chlorogermane (GeH3Cl) in Cmc21, No. 36, at p = 3 GPa by r2SCAN+D3(BJ) (remark: doubtful) => direction-averaged hole mass mh (harmonic mean) 1.011 m_e